{"formula": "Cu (110), bare", "case": "reaction [C4H9S]* + HfCl4 → Cl* + [C4H9S]HfCl3 at a full inhibitor layer of butanethiol (bound by BuSH → C4H9S* + ½ H2; 5.6 per nm²), less one molecule per cell,, cell footprint 1.08 nm², gas pressure set to 10 Pa", "xc": "transition-state theory on rev-vdW-DF2//r2SCAN+rVV10", "remark": "not checked against measurements; from a constrained structure, not a true saddle; the products lie above the transition state; the separated products may be too high; the top may be a constrained point on the way into the layer; with estimated vibrations", "log10 of the net rate per site in s⁻¹, ignoring competing reactions (150 °C)": -4.9, "log10 of the net rate per site in s⁻¹, ignoring competing reactions (250 °C)": -3.9, "log10 of the net rate per site in s⁻¹, ignoring competing reactions (350 °C)": -3.3}
{"formula": "bare TiN(100) surface", "case": "ZrCl4 adsorbed on a full inhibitor layer of aniline (bound by aniline → C6H6N* + ½ H2; 4.5 per nm²), less one molecule per cell,, in-plane cell area 1.78 nm²", "xc": "transition-state theory on rev-vdW-DF2//r2SCAN+rVV10", "remark": "not checked against measurements; its electronic state is in doubt; with estimated vibrations", "Arrhenius activation energy of molecular desorption (250 °C) [eV]": 1.17, "log10 of the rate constant of molecular desorption in s⁻¹ (150 °C)": 4.3, "log10 of the rate constant of molecular desorption in s⁻¹ (250 °C)": 7.0, "log10 of the rate constant of molecular desorption in s⁻¹ (350 °C)": 8.8}
{"formula": "a-HfO2 with an OH site density of 6.7 sites/nm²", "case": "reaction O-H* + LaCp3 → O-La(C5H5)2* + CpH (LaCp3 = tris(cyclopentadienyl)lanthanum), cell footprint 1.19 nm², gas pressure set to 10 Pa", "xc": "transition-state theory on optB88-vdW//r2SCAN+rVV10", "remark": "not checked against measurements; one patch of a glass that a learned potential made", "Arrhenius activation energy of desorption of the gaseous product (250 °C) [eV]": 0.46, "log10 of the rate constant of desorption of the gaseous product in s⁻¹ (250 °C)": 11.9}
{"formula": "W (110), bare", "case": "reaction [C4H9S]* + AlEt3 → Et* + [C4H9S]AlEt2 (AlEt3 = triethylaluminium) at a full inhibitor layer of butanethiol (bound by BuSH → C4H9S* + ½ H2; 6.1 per nm²), less one molecule per cell,, in-plane cell area 1.48 nm²", "xc": "optB88-vdW//r2SCAN+rVV10", "remark": "not checked against measurements; from a constrained structure, not a true saddle; the reference layer relaxed to a lower form", "transition-state energy (relative to the separated reactants) [eV]": 0.83}
{"formula": "Ru (0001), bare", "case": "reaction HfCp2Me2 → C12H15Hf* + H* (by C-H scission; HfCp2Me2 = bis(cyclopentadienyl)dimethylhafnium) at a full inhibitor layer of trimethoxy(propyl)silane (bound by Si(nPr)(OMe)3 → SiC6H15O3* + ½ H2; 1.9 per nm²), cell footprint 1.57 nm², gas pressure set to 10 Pa", "xc": "transition-state theory on rev-vdW-DF2//r2SCAN+rVV10", "remark": "not checked against measurements; an unconfirmed saddle; assumes that the H is carried off; the inhibitors move aside, over an unknown barrier; with estimated vibrations", "log10 of the net rate per site in s⁻¹, ignoring competing reactions (150 °C)": -11.3, "log10 of the net rate per site in s⁻¹, ignoring competing reactions (250 °C)": -9.8, "log10 of the net rate per site in s⁻¹, ignoring competing reactions (350 °C)": -8.7}
{"formula": "(0001) facet of hexagonal La2O3 bearing 10.0 hydroxyl (OH) groups per square nanometer", "case": "reaction O-H* + Hf(NMe2)4 → O-Hf(NMe2)3* + HNMe2 (Hf(NMe2)4 = tetrakis(dimethylamido)hafnium) at a full inhibitor layer of aniline (bound by aniline + OH* → C6H6N* + H2O; 3.3 per nm²), in-plane cell area 1.20 nm²", "xc": "optB88-vdW//r2SCAN+rVV10", "remark": "not checked against measurements; a higher saddle may lie on the way; an unconfirmed saddle; the slab has a lower form; the surface has many forms, and lower ones may exist", "transition-state energy (relative to the separated reactants) [eV]": 1.12, "activation barrier (from the adsorbed state) [eV]": 2.14, "shift of the transition-state energy by the inhibitor (inhibited less uninhibited surface, each at its best site) [eV]": 2.72}
{"formula": "amorphous SiO2 after drying, with exposed, strained Si and a free OH coverage of 1.4 per nm²", "case": "reaction O-H* + Ru(tmm)(CO)3 → O-Ru(CO)3(tmm·H)* (Ru(tmm)(CO)3 = tricarbonyl(trimethylenemethane)ruthenium) at a full inhibitor layer of butanethiol (bound by BuSH → C4H9S* + H*; 0.7 per nm²), cell footprint 1.45 nm², gas pressure set to 10 Pa", "xc": "transition-state theory on r2SCAN+rVV10", "remark": "not checked against measurements; from a constrained structure, not a true saddle; one patch of a glass that a learned potential made; the slab has a lower form; the true top may be higher; with estimated vibrations", "log10 of the prefactor of the reaction from the adsorbed state in s⁻¹ (250 °C)": 12.6, "log10 of the reverse rate constant in s⁻¹ (250 °C)": 0.3}